Calculated properties

We ran r²SCAN on trigonal CuAl5 in P-3m1 and found that its ρλ product along [001] is 9.009 10⁻¹⁶ Ω m².
When tetragonal MgHgGe2As4 in I-4 is calculated with PET-OMat-S (machine-learned potential), the isotropic shear modulus μ (Hill approximation) is 24.93 GPa, the VRH Young's modulus is 64.19 GPa, the stiffness matrix element C11 is 75.14 GPa, the stiffness matrix element C12 is 39.72 GPa, the stiffness matrix element C13 is 39.05 GPa and the stiffness matrix element C33 is 67.65 GPa.
When α-molybdenum(IV) telluride (-2% biaxial strain in the (0001) plane) is calculated with HSE06, the theoretical bandgap energy is 1.16 eV. As measured, unstrained MoTe2 (P63/mmc) has a band gap of 1.0 eV (single crystal, resistivity versus temperature).
When Ba4TeO3 in Pm-3m is calculated with PBEsol+D3(BJ) (remark: doubtful: it includes the strain energy of another functional's geometry), the BaO–BaTe mixing energy (Fm-3m endmembers as reference) is 536.6 meV per atom.
We ran HISS+SOC on tetragonal Sr2ScBiO6 in I4/m and found that its theoretical minimum direct energy gap is 4.540 eV.
When rhombohedral Zn2TiGeO6 in R3 is calculated with r2SCAN+rVV10, the theoretical bandgap energy is 3.03 eV.
When triclinic Ge3Se4O2 in P1 is calculated with PET-OMAD-S (machine-learned potential), the V/N is 22.6 A^3/atom.
We ran PBEsol on rhombohedral La2Sn2Te in R-3m and found that its bulk modulus B is 54 GPa.
When tetragonal CoRuAg in I4mm is calculated with LDA, the net magnetic moment μ is 0.00 μB/atom.
We ran LDA on cubic YZrAl4 in F-43m and found that its frequency of the lowest Γ-point optical mode (negative values denote imaginary frequencies) is 160.8 1/cm.
When monoclinic Hf2TiS2Se4 in C2/m is calculated with r2SCAN+D3(BJ), the mean nearest-neighbour (NN) distance of hafnium for a coordination number of 6 is 2.594 Å.
We ran r2SCAN+D3(BJ)-ATM on rhombohedral Sc2In2Ga3N7 in R3m and found that its V/N is 10.8 A^3/atom.
When trigonal ZrAl2Si2 in P-3m1 is calculated with LAK, the electronic DOS in a window of about ±0.2 eV centered on the Fermi energy is 0.226 states/eV per atom.
When rhombohedral KLi2Sb in R3m is calculated with PET-OMat-S+D3(BJ) (machine-learned potential), the frequency of the lowest Γ-point optical mode (negative values denote imaginary frequencies) is 63.93 1/cm, the directionally averaged lattice thermal conductivity κL at 300 K is 2.566 W/m·K, the basal-plane (⊥ c) lattice thermal conductivity at T = 300 K is 3.177 W/m·K, the lattice thermal conductivity κL along c at 300 K is 1.345 W/m·K and the isotopically pure lattice thermal conductivity κ_pure at 300 K, averaged over x, y and z is 2.579 W/m·K.
When tetragonal ZrHfPt in P4/nmm is calculated with PBEsol, the stiffness matrix element C33 is 181.8 GPa, the stiffness matrix element C44 is 82.33 GPa, the Poisson's ratio (Voigt–Reuss–Hill average) is 0.321, the polycrystalline longitudinal elastic wave velocity vl is 4.239 km s⁻¹, the isotropic aggregate VS is 2.179 km s⁻¹ and the ΘD (elastic) is 271.8 K.
When TiIr in Cmmm is calculated with PBEsol, the electronic DOS in a window of about ±0.2 eV centered on the Fermi energy is 0.770 states/eV per atom, the mean Fermi speed is 3.704 10⁵ m/s, the isotropic shear modulus μ (Hill approximation) is 81.71 GPa, the VRH Young's modulus is 220.7 GPa, the Poisson's ratio (Voigt–Reuss–Hill average) is 0.351 and the polycrystalline longitudinal elastic wave velocity vl is 5.097 km s⁻¹.